First-principles data

compound; space group; functional; ε_1 at 633 nm; imaginary part of the dielectric function at 633 nm
orthorhombic Zn2Cu9Ba3; Immm; r2SCAN; -8.4; 11
monoclinic SnGa2In6; C2/m; r2SCAN; -43; 19
tetragonal Cu8BaAs4; I4/m; r2SCAN; 7.2; 14
monoclinic Bi2PdBa2; C2/m; r2SCAN+rVV10; 9.1; 11
orthorhombic Zn2PtSr; Pnma; r2SCAN; -3.4; 17
RhPt3Sn4; P2/m; r2SCAN; -7.2; 9.8
orthorhombic Zn5Ag7Mg; Imm2; r2SCAN; -22; 21
tetragonal Al4ZnRh5; P4/mmm; r2SCAN; 1.2; 17
Sc2Sb; P4/nmm; r2SCAN; 2.4; 12
hexagonal Ni2PTe2; P63/mmc; r2SCAN+rVV10; -1.0; 22
triclinic Ir2Ni5W2; P-1; r2SCAN; 1.7; 32
orthorhombic Ni2Sr3As3; Cmcm; r2SCAN; 2.1; 14
Ta2InC; P63/mmc; r2SCAN; 7.7; 14
monoclinic V3C2; P21/m; r2SCAN; 0.47; 24
tetragonal Ga3InPd4La2; P-4m2; r2SCAN; -10; 13
hexagonal InZr6Sc; P-6m2; r2SCAN; -2.9; 25
monoclinic Zn2Au5Ca4; P2/m; r2SCAN; -10; 11
Ti3Rh2Ir; P4/mmm; r2SCAN; 4.6; 24
Ba2Pd6BSb; R-3m; r2SCAN; -0.23; 18
monoclinic Ni2Y3Ge4; C2/m; r2SCAN; -0.17; 12
BaRh2Ge2; Fddd; r2SCAN; 1.3; 12
orthorhombic Rh3VMg2; Cmmm; r2SCAN; 7.3; 30
Ba2LaPd4Sn3; P-4m2; r2SCAN; -1.0; 11
tetragonal NiOBr; P4/nmm; r2SCAN+U+rVV10; -6.5; 0.76
D019 WCo3; P63/mmc; r2SCAN; 9.7; 44
Sr2Zn5Al; Cmcm; r2SCAN; -11; 16
tetragonal Ag2Mg4Ba; P42/mnm; r2SCAN; -13; 19
tetragonal Ga2MgY; P4/mmm; r2SCAN; -11; 38
tetragonal Ni3MgSr2As4; P-4m2; r2SCAN; 0.54; 4.4
rhombohedral InPd6Ba2Si; R-3m; r2SCAN; -0.86; 16
cubic SnPtNi2; Fm-3m; r2SCAN; -6.0; 16
monoclinic Ga2Ca2Si; C2/m; r2SCAN; 7.3; 17